r2SCAN gives the (11-20) wurtsalt ZrZnN2 surface (6.5 Å thick layer) a VBM depth below vacuum of 4.54 eV.
r²SCAN+rVV10+SOC predicts that the (001) TiTl2Cl2Br4 surface [No. 12] (11.7 Å thick layer) has a VBM depth below vacuum of 6.92 eV.
PBEsol gives a (100) thin film of Al3YO6 (roughly 10 angstroms thick, using the ordered phase's crystallographic axes, outermost aluminum atoms replaced by indium) (remark: doubtful: the cells may differ in a second way, such as a distortion that only some of them made, so their differences needn't come from the stated change) a VBM depth below vacuum of 4.92 eV.
r²SCAN+D3(BJ)-ATM gives the (010) Zr2Lu2O7 surface [No. 12] (9.2 Å thick layer) a VBM depth below vacuum of 6.27 eV.
r²SCAN+D3(BJ)-ATM predicts that a two-dimensional crystal of ScOBr [No. 59] (2 ML) has a VBM depth below vacuum of 7.62 eV.
r²SCAN+rVV10 predicts that a sheet of Sb2STe2 [R-3m] (2 layers) has a VBM depth below vacuum of 4.97 eV.
r²SCAN+D3(BJ) gives the (10-11) HfMgO3 surface [No. 148] (13.1 Å thick layer) a VBM depth below vacuum of 6.52 eV.
LDA predicts that the (001) Li4SeO5 surface [No. 15] (15.5 Å thick layer) has a VBM depth below vacuum of 5.65 eV.
r2SCAN predicts that the (010) TiSiO4 surface [No. 65] (12.6 Å thick layer) has a VBM depth below vacuum of 7.96 eV.
r²SCAN+D3(BJ) predicts that a sheet of CaFAt [P4/nmm] (1 layer) has a VBM depth below vacuum of 6.00 eV.
BEEF-vdW gives the (010) surface of In2AlBSb4 [Cm] (10.7 Å film) a VBM depth below vacuum of 4.78 eV.
HSE06@PBE gives a two-dimensional crystal of ordered In0.5Ga0.5S0.75Se0.25 (remark: doubtful) a VBM depth below vacuum of 6.71 eV.